First-principles data

When electrons in Sc(IO3)3 (space group R-3) is calculated with HSE06+SOC, the thermopower S with 1e+18 carriers/cm³ at 600 K is -736 μV/K, the thermopower S with 1e+19 carriers/cm³ at 600 K is -537 μV/K, the thermopower S with 1e+20 carriers/cm³ at 600 K is -341 μV/K and the thermopower S with 1e+21 carriers/cm³ at 600 K is -153 μV/K.

When 4H-Mn2SrBaO6 (at 300 kelvin) is calculated with r2SCAN+U, the median mean free path of heat carriers is 9.7 nm, the median vg of heat-carrying phonons is 3.0 km/s and the median τ of heat-carrying phonons is 4.5 ps.

When double perovskite PtZnLa2O6 (at 300 kelvin) is calculated with r²SCAN, the frequency at 50% cumulative lattice thermal conductivity is 53 cm⁻¹ and the frequency at 90% cumulative lattice thermal conductivity is 151 cm⁻¹.

When DyRh3C (space group Pm-3m) is calculated with r2SCAN+SOC (remark: The undoped crystal's own electrons and holes change the coefficient by 10 μV/K or more up to 10²⁰ per cm³ at 300 K, up to 10²⁰ at 600 K and up to 10²¹ at 900 K, and the second set's often at heavier doping and lower temperature too. Those values, of which some even have their sign reversed, hang on the overlap, and on giving electrons and holes the same relaxation time. r2SCAN can close a real gap. In the DFT code and without spin-orbit coupling, HSE06 gives these bands no gap), the undoped Seebeck coefficient at room temperature in the density-of-states scattering model is 10 μV/K, the undoped Seebeck coefficient at 600 K in the density-of-states scattering model is 29 μV/K and the undoped Seebeck coefficient at 900 K in the density-of-states scattering model is 26 μV/K.

We ran r2SCAN+SOC on conduction-band electrons in BeGeN2 (space group Pna21) and found that its thermopower S with 1e+18 carriers/cm³ at 600 K is -454 μV/K, its thermopower S with 1e+19 carriers/cm³ at 600 K is -260 μV/K and its thermopower S with 1e+20 carriers/cm³ at 600 K is -99 μV/K.

When C3H5NO2SZn (space group P212121) is calculated with r2SCAN and r2SCAN+rVV10, the high-frequency dielectric constant is 3.19, the ionic part of the relative permittivity is 2.31, the index of refraction is 1.79, the optical anisotropy Δn is 0.044, the reflectance in the transparent region below the gap is 0.080 and the electronic part of the polarisability (αel) is 12.2 Å³ per formula unit.

We ran HSE06+SOC on p-type carriers in MgCa3O4 (space group Pmmm) and found that its thermopower S with 1e+18 carriers/cm³ at 900 K is 801 μV/K, its thermopower S with 1e+19 carriers/cm³ at 900 K is 603 μV/K, its thermopower S with 1e+20 carriers/cm³ at 900 K is 405 μV/K and its thermopower S with 1e+21 carriers/cm³ at 900 K is 216 μV/K.

When InGa3O6 (space group Cm) is calculated with r²SCAN, the largest phonon frequency in the Brillouin zone is 811 cm⁻¹, the maximum ωLO(Γ) is 811 cm⁻¹, the phonon band centre is 367 cm⁻¹, the equivalent Debye temperature for the first phonon frequency moment is 704 K, the largest gap in the vibrational density of states (VDOS) is 0 cm⁻¹ and the zero-point vibrational energy (ZPVE) is 68.3 meV atom⁻¹.